Calculated properties

| compound | space group | theory | remark | result |
|---|---|---|---|---|
| tetragonal Ti₂ZnAl intermetallic | I4/mmm | DFT-HSE06 | - | C13 102.4 GPa; C33 149.3 GPa; C44 113.0 GPa; isotropic Poisson ratio (VRH) 0.315; longitudinal sound velocity v_l (polycrystalline) 6.069 km/s; v_t (polycrystal) 3.152 km/s |
| hexagonal YRuGa intermetallic | P-6m2 | DFT-PBEsol | - | C13 67.84 GPa; C33 128.6 GPa; C44 34.15 GPa; free-carrier plasma energy averaged over all directions 5.130 eV; bare in-plane plasma frequency ω_p,ab 5.727 eV; c-axis Drude plasma frequency 3.652 eV |
| tetragonal ordered InP₀.₈As₀.₂ | I-4m2 | DFT-r2SCAN | - | C13 51.64 GPa; C33 94.78 GPa; C44 44.47 GPa; isotropic Poisson ratio (VRH) 0.284; Vickers hardness predicted by an empirical model 5.049 GPa; longitudinal sound velocity v_l (polycrystalline) 4.760 km/s |
| trigonal calcium aluminum carbide (CaAl₂C₂) | P-3m1 | DFT-PBEsol | - | C13 49.15 GPa; C33 245.1 GPa; C44 109.3 GPa; isotropic Poisson ratio (VRH) 0.164; longitudinal sound velocity v_l (polycrystalline) 9.585 km/s; v_t (polycrystal) 6.077 km/s |
| RbRhTe2 | P-3m1 | DFT-PBEsol | - | C13 26.51 GPa; C33 65.46 GPa; C44 22.08 GPa; isotropic Poisson ratio (VRH) 0.271; longitudinal sound velocity v_l (polycrystalline) 3.532 km/s; v_t (polycrystal) 1.979 km/s |
| tetragonal ScPtPdZn intermetallic | I-4m2 | DFT-PBEsol | - | C13 142.2 GPa; C33 213.0 GPa; C44 80.40 GPa; free-carrier plasma energy averaged over all directions 5.055 eV; bare in-plane plasma frequency ω_p,ab 3.373 eV; c-axis Drude plasma frequency 7.342 eV |
| MgCdGe2P4 | I-4 | DFT-PBEsol | - | C13 57.45 GPa; C33 89.79 GPa; C44 45.94 GPa; isotropic Poisson ratio (VRH) 0.296; longitudinal sound velocity v_l (polycrystalline) 5.498 km/s; v_t (polycrystal) 2.958 km/s |
| rhombohedral lithium molybdenum chloride (LiMoCl₆) | R-3 | DFT-PBEsol | - | C13 10.61 GPa; C33 41.05 GPa; C44 12.06 GPa; largest atomic spin magnetic moment 0.740 μ_B; isotropic Poisson ratio (VRH) 0.233; longitudinal sound velocity v_l (polycrystalline) 3.323 km/s |
| tetragonal ordered MgSi₀.₅Ge₀.₅P₂ | I-4 | SG4 | - | C13 63.75 GPa; C33 74.59 GPa; C44 45.94 GPa; isotropic Poisson ratio (VRH) 0.324; longitudinal sound velocity v_l (polycrystalline) 6.445 km/s; v_t (polycrystal) 3.288 km/s |
| trigonal sodium aluminum telluride (NaAlTe₂) | P-3m1 | DFT-PBEsol | - | C13 17.21 GPa; C33 58.76 GPa; C44 17.01 GPa; isotropic Poisson ratio (VRH) 0.263; longitudinal sound velocity v_l (polycrystalline) 3.721 km/s; v_t (polycrystal) 2.112 km/s |
| tetragonal HfTiMnCo intermetallic | P4mm | DFT-PBEsol | - | C13 111.2 GPa; C33 342.4 GPa; C44 54.25 GPa; isotropic Poisson ratio (VRH) 0.327; longitudinal sound velocity v_l (polycrystalline) 5.292 km/s; v_t (polycrystal) 2.683 km/s |
| tetragonal Ni₂AuAl intermetallic | P4/mmm | DFT-HSE06 | - | C13 151.7 GPa; C33 257.2 GPa; C44 125.8 GPa; isotropic Poisson ratio (VRH) 0.291; longitudinal sound velocity v_l (polycrystalline) 5.210 km/s; v_t (polycrystal) 2.829 km/s |
| trigonal Al₂BP₂As | P3m1 | DFT (LDA) | - | C13 52.33 GPa; C33 225.2 GPa; C44 47.11 GPa; isotropic Poisson ratio (VRH) 0.258; Vickers hardness predicted by an empirical model 8.515 GPa; longitudinal sound velocity v_l (polycrystalline) 7.456 km/s |
| tetragonal Nb₂SiP | P4mm | DFT-PBEsol | - | C13 109.4 GPa; C33 362.0 GPa; C44 59.24 GPa; free-carrier plasma energy averaged over all directions 4.411 eV; bare in-plane plasma frequency ω_p,ab 5.036 eV; c-axis Drude plasma frequency 2.766 eV |
| Ta3In | P4/mmm | HSE12s | - | C13 123.3 GPa; C33 241.1 GPa; C44 107.6 GPa; isotropic Poisson ratio (VRH) 0.286; longitudinal sound velocity v_l (polycrystalline) 4.443 km/s; v_t (polycrystal) 2.433 km/s |
| Cs2ZnCl4 | I4/mmm | PBEsol+D3(BJ) | - | C13 16.92 GPa; C33 51.25 GPa; C44 1.47 GPa; isotropic Poisson ratio (VRH) 0.380; longitudinal sound velocity v_l (polycrystalline) 2.973 km/s; v_t (polycrystal) 1.307 km/s |
| tetragonal NiIn₂ intermetallic | P4/mmm | DFT-PBEsol | - | C13 68.10 GPa; C33 170.9 GPa; C44 33.56 GPa; free-carrier plasma energy averaged over all directions 6.643 eV; bare in-plane plasma frequency ω_p,ab 6.619 eV; c-axis Drude plasma frequency 6.690 eV |
| tetragonal CuGa₃P₂Se₂ | P-4m2 | DFT (LDA) | - | C13 67.35 GPa; C33 121.7 GPa; C44 52.73 GPa; isotropic Poisson ratio (VRH) 0.294; longitudinal sound velocity v_l (polycrystalline) 5.299 km/s; v_t (polycrystal) 2.863 km/s |
| trigonal strontium chromium antimonide (SrCr₂Sb₂) | P-3m1 | HSE12s | - | C13 28.97 GPa; C33 69.77 GPa; C44 23.03 GPa; largest atomic spin magnetic moment 4.112 μ_B; isotropic Poisson ratio (VRH) 0.303; longitudinal sound velocity v_l (polycrystalline) 3.765 km/s |
| rhombohedral lithium titanium carbide (LiTi₂C) | R3m | DFT-PBEsol | - | C13 10.81 GPa; C33 99.75 GPa; C44 10.94 GPa; isotropic Poisson ratio (VRH) 0.287 |
| In2Te5 | I4/m | DFT-PBEsol | - | C13 8.47 GPa; C33 53.83 GPa; C44 12.07 GPa; isotropic Poisson ratio (VRH) 0.193; longitudinal sound velocity v_l (polycrystalline) 2.539 km/s; v_t (polycrystal) 1.567 km/s |
| Sc2OSeF2 | R-3m | DFT-PBEsol | - | C13 78.91 GPa; C33 214.5 GPa; C44 70.13 GPa; isotropic Poisson ratio (VRH) 0.316; longitudinal sound velocity v_l (polycrystalline) 6.527 km/s; v_t (polycrystal) 3.383 km/s |
| tetragonal CaCu₂Sn intermetallic | P4/mmm | DFT-HSE06 | - | C13 38.28 GPa; C33 89.29 GPa; C44 24.99 GPa; isotropic Poisson ratio (VRH) 0.285; longitudinal sound velocity v_l (polycrystalline) 3.998 km/s; v_t (polycrystal) 2.192 km/s |
| rhombohedral ordered In₀.₁₂₅Ga₀.₃₇₅Al₀.₅As | R3m | DFT-PBEsol | - | C13 35.38 GPa; C33 136.6 GPa; C44 33.59 GPa; isotropic Poisson ratio (VRH) 0.264; Vickers hardness predicted by an empirical model 5.804 GPa; longitudinal sound velocity v_l (polycrystalline) 5.117 km/s |
| Fe2Mn2Al | R-3m | DFT-PBEsol | - | C13 109.9 GPa; C33 413.9 GPa; C44 90.99 GPa; largest atomic spin magnetic moment 1.882 μ_B; isotropic Poisson ratio (VRH) 0.297; longitudinal sound velocity v_l (polycrystalline) 6.874 km/s |
| rhombohedral potassium thallium lead bromide (KTlPb₂Br₆) | R3 | rev-vdW-DF2 | - | C13 15.75 GPa; C33 14.86 GPa; C44 4.05 GPa; isotropic Poisson ratio (VRH) 0.409; longitudinal sound velocity v_l (polycrystalline) 2.117 km/s; v_t (polycrystal) 0.831 km/s |
| MgScNi | I4mm | optPBE-vdW | - | C13 50.41 GPa; C33 69.32 GPa; C44 42.08 GPa; free-carrier plasma energy averaged over all directions 4.491 eV; bare in-plane plasma frequency ω_p,ab 4.374 eV; c-axis Drude plasma frequency 4.716 eV |
| trigonal CsRbLiGaH₆ | P3m1 | DFT-PBEsol | - | C13 1.17 GPa; C33 68.51 GPa; C44 9.97 GPa; isotropic Poisson ratio (VRH) 0.215; longitudinal sound velocity v_l (polycrystalline) 3.414 km/s; v_t (polycrystal) 2.058 km/s |
| rhombohedral LaAgNiZn intermetallic | R3m | DFT-PBEsol | - | C13 60.42 GPa; C33 101.7 GPa; C44 25.66 GPa; free-carrier plasma energy averaged over all directions 4.463 eV; bare in-plane plasma frequency ω_p,ab 5.007 eV; c-axis Drude plasma frequency 3.102 eV |
| rhombohedral potassium thallium oxide (KTlO) | R-3m | DFT (LDA) | - | C13 21.90 GPa; C33 25.20 GPa; C44 15.04 GPa; isotropic Poisson ratio (VRH) 0.363 |
| rhombohedral ordered MgIn₁.₅Ga₀.₅O₄ | R-3m | DFT-PBEsol | - | C13 93.47 GPa; C33 253.0 GPa; C44 57.79 GPa; isotropic Poisson ratio (VRH) 0.313; longitudinal sound velocity v_l (polycrystalline) 6.334 km/s; v_t (polycrystal) 3.307 km/s |
| hexagonal VAuGa intermetallic | P-62m | DFT-PBEsol | not the ground state | C13 103.2 GPa; C33 168.9 GPa; C44 58.37 GPa; largest atomic spin magnetic moment 1.423 μ_B; isotropic Poisson ratio (VRH) 0.360; longitudinal sound velocity v_l (polycrystalline) 4.187 km/s |